Calculated properties

Within PET-OMAD-S+D3(BJ) (machine-learned potential), As₂S₂Se (space group R3m, no. 160) is found to have a shear modulus (VRH average) of 28.66 GPa, a Young's modulus E in the Hill approximation of 72.80 GPa, a second-order elastic constant C11 of 106.3 GPa, a second-order elastic constant C12 of 37.17 GPa, a second-order elastic constant C13 of 33.81 GPa and a second-order elastic constant C33 of 66.32 GPa. Within PET-OMat-S (machine-learned potential), Zr₄Cu₄Si₃Ge (space group Pm, no. 6) is found to have a shear modulus (VRH average) of 79.91 GPa, a Young's modulus E in the Hill approximation of 201.7 GPa, a ν_H of 0.262, a longitudinal sound speed in the polycrystalline material of 6.028 km/s, a polycrystalline transverse sound velocity of 3.423 km/s and a θ_D^el of 452.0 K. Pd₄Ni (space group I4/mmm, no. 139) was studied in EAM (force field), where its shear modulus (VRH average) equals 49.39 GPa, its Young's modulus E in the Hill approximation equals 135.7 GPa, its second-order elastic constant C11 equals 261.4 GPa, its second-order elastic constant C12 equals 119.2 GPa, its second-order elastic constant C13 equals 160.6 GPa and its second-order elastic constant C33 equals 206.1 GPa. Within SevenNet-l3i5 (machine-learned potential), Mg₂Rh₂Ga₃ (space group C2/m, no. 12) (remark: doubtful: it relaxed to a cell whose proportions differ from the given one's by over 8%) is found to have a shear modulus (VRH average) of 18.18 GPa, a Young's modulus E in the Hill approximation of 51.21 GPa, a ν_H of 0.408, a longitudinal sound speed in the polycrystalline material of 4.281 km/s, a polycrystalline transverse sound velocity of 1.684 km/s and a θ_D^el of 220.3 K. MnFeCo₃Ni₃ (space group P4mm, no. 99) was studied in MEAM (force field), where its shear modulus (VRH average) equals 79.20 GPa, its Young's modulus E in the Hill approximation equals 208.6 GPa, its second-order elastic constant C11 equals 266.1 GPa, its second-order elastic constant C12 equals 151.2 GPa, its second-order elastic constant C13 equals 150.3 GPa and its second-order elastic constant C33 equals 272.8 GPa. Be₂Ge (space group Fm3̄m, no. 225) was studied in SevenNet-0 (machine-learned potential), where its shear modulus (VRH average) equals 18.54 GPa, its Young's modulus E in the Hill approximation equals 52.01 GPa, its second-order elastic constant C11 equals 108.0 GPa, its second-order elastic constant C12 equals 79.59 GPa, its second-order elastic constant C44 equals 22.15 GPa and its ν_H equals 0.403. Within DFT-PBEsol, Na2ThP2 (space group P-3m1) is found to have a shear modulus (VRH average) of 31.28 GPa, a Young's modulus E in the Hill approximation of 77.55 GPa, a second-order elastic constant C11 of 109.2 GPa, a second-order elastic constant C12 of 33.02 GPa and a second-order elastic constant C13 of 30.01 GPa. Within MACE-MPA-0 (machine-learned potential), NbMoGa₆ (space group P4/mmm, no. 123) is found to have a shear modulus (VRH average) of 70.53 GPa, a Young's modulus E in the Hill approximation of 181.1 GPa, a second-order elastic constant C11 of 227.0 GPa, a second-order elastic constant C12 of 163.4 GPa, a second-order elastic constant C13 of 65.39 GPa and a second-order elastic constant C33 of 228.6 GPa. Within rVV10, Cu2TiTe3 (space group P21/m) is found to have a shear modulus (VRH average) of 14.90 GPa, a Young's modulus E in the Hill approximation of 38.28 GPa and a ν_H of 0.285. Ba₃RuO₅ (space group Immm, no. 71) was studied in MACE-MPA-0 (machine-learned potential), where its shear modulus (VRH average) equals 32.43 GPa, its Young's modulus E in the Hill approximation equals 86.04 GPa, its ν_H equals 0.327, its longitudinal sound speed in the polycrystalline material equals 4.456 km/s, its polycrystalline transverse sound velocity equals 2.261 km/s and its θ_D^el equals 292.0 K. Mg₂CdBN₃ (space group P6₃/mmc, no. 194) was studied in PET-OMAD-S (machine-learned potential), where its shear modulus (VRH average) equals 24.99 GPa, its Young's modulus E in the Hill approximation equals 69.28 GPa, its second-order elastic constant C11 equals 145.8 GPa, its second-order elastic constant C12 equals 101.8 GPa, its second-order elastic constant C13 equals 48.03 GPa and its second-order elastic constant C33 equals 224.3 GPa. WN (space group Pnma) was studied in PET-OMAD-S (machine-learned potential), where its shear modulus (VRH average) equals 180.7 GPa, its Young's modulus E in the Hill approximation equals 461.6 GPa, its ν_H equals 0.277, its longitudinal sound speed in the polycrystalline material equals 5.989 km/s, its polycrystalline transverse sound velocity equals 3.326 km/s and its θ_D^el equals 511.0 K. Experimentally, WN (phase not stated) has a Young's modulus of 390 GPa (single crystal). Sc3CoGa3Ge2 (space group P-62m) was studied in MACE-MPA-0 (machine-learned potential), where its shear modulus (VRH average) equals 53.31 GPa, its Young's modulus E in the Hill approximation equals 135.6 GPa, its second-order elastic constant C11 equals 149.9 GPa, its second-order elastic constant C12 equals 68.34 GPa, its second-order elastic constant C13 equals 72.02 GPa and its second-order elastic constant C33 equals 169.7 GPa. KLaBr₄ (space group P4/mmm, no. 123) was studied in DFT (r2SCAN), where its shear modulus (VRH average) equals 11.38 GPa, its Young's modulus E in the Hill approximation equals 29.73 GPa, its second-order elastic constant C11 equals 50.17 GPa, its second-order elastic constant C12 equals 30.77 GPa and its second-order elastic constant C13 equals 10.99 GPa. CeFeGa₂ (space group Cmcm, no. 63) was studied in PET-OMat-S (machine-learned potential), where its shear modulus (VRH average) equals 26.17 GPa, its Young's modulus E in the Hill approximation equals 70.17 GPa, its ν_H equals 0.341, its longitudinal sound speed in the polycrystalline material equals 3.794 km/s, its polycrystalline transverse sound velocity equals 1.865 km/s and its θ_D^el equals 235.7 K. Within DFT-PBEsol, Fe₉Co₂Pd (space group P4/mmm, no. 123) is found to have a shear modulus (VRH average) of 88.76 GPa, a Young's modulus E in the Hill approximation of 232.5 GPa, a second-order elastic constant C11 of 330.9 GPa, a second-order elastic constant C12 of 90.70 GPa, a second-order elastic constant C13 of 179.4 GPa and a second-order elastic constant C33 of 279.7 GPa. Within MACE-MPA-0 (machine-learned potential), Na₂Li₂HfS₂O₂ (space group C2/m, no. 12) is found to have a shear modulus (VRH average) of 22.46 GPa, a Young's modulus E in the Hill approximation of 58.07 GPa, a ν_H of 0.293, a longitudinal sound speed in the polycrystalline material of 4.346 km/s, a polycrystalline transverse sound velocity of 2.352 km/s and a θ_D^el of 315.4 K. Rb₂GeBr₄ (space group I4/mmm, no. 139) was studied in PET-MAD-S 1.6 (machine-learned potential), where its shear modulus (VRH average) equals 7.98 GPa, its Young's modulus E in the Hill approximation equals 20.88 GPa, its second-order elastic constant C11 equals 42.12 GPa, its second-order elastic constant C12 equals 5.77 GPa, its second-order elastic constant C13 equals 8.44 GPa and its second-order elastic constant C33 equals 33.93 GPa. Hf₄Pt₃Pd (space group Pm, no. 6) was studied in SevenNet-0 (machine-learned potential), where its shear modulus (VRH average) equals 23.70 GPa, its Young's modulus E in the Hill approximation equals 67.71 GPa, its ν_H equals 0.428, its longitudinal sound speed in the polycrystalline material equals 3.486 km/s, its polycrystalline transverse sound velocity equals 1.233 km/s and its θ_D^el equals 157.1 K. Within r2SCAN+D3(BJ), C₄H₄Br₂HgN₂ (space group C2/c, no. 15) is found to have a shear modulus (VRH average) of 5.20 GPa, a Young's modulus E in the Hill approximation of 14.06 GPa, a ν_H of 0.350, a longitudinal sound speed in the polycrystalline material of 2.387 km/s and a polycrystalline transverse sound velocity of 1.146 km/s. Within SevenNet-0 (machine-learned potential), Sc₃Au₂Al₄ (space group C2/m, no. 12) is found to have a shear modulus (VRH average) of 27.61 GPa, a Young's modulus E in the Hill approximation of 74.38 GPa, a ν_H of 0.347, a longitudinal sound speed in the polycrystalline material of 4.295 km/s, a polycrystalline transverse sound velocity of 2.079 km/s and a θ_D^el of 263.6 K. Within hybrid DFT (HSE06), A15 Mo₃Ge (space group Pm3̄n, no. 223) is found to have a shear modulus (VRH average) of 139.5 GPa, a Young's modulus E in the Hill approximation of 356.6 GPa, a second-order elastic constant C11 of 492.9 GPa, a second-order elastic constant C12 of 154.9 GPa, a second-order elastic constant C44 of 122.7 GPa and a ν_H of 0.278. Within PET-OMat-S (machine-learned potential), TaWNiAl (space group F4̄3m, no. 216) is found to have a shear modulus (VRH average) of 57.33 GPa, a Young's modulus E in the Hill approximation of 155.9 GPa, a second-order elastic constant C11 of 232.8 GPa, a second-order elastic constant C12 of 161.4 GPa, a second-order elastic constant C44 of 78.79 GPa and a ν_H of 0.360. Within PET-MAD-S 1.6 (machine-learned potential), Pb₆Si₃C (space group R3m, no. 160) is found to have a shear modulus (VRH average) of 15.72 GPa, a Young's modulus E in the Hill approximation of 42.29 GPa, a second-order elastic constant C11 of 67.34 GPa, a second-order elastic constant C12 of 32.08 GPa, a second-order elastic constant C13 of 37.62 GPa and a second-order elastic constant C33 of 60.02 GPa.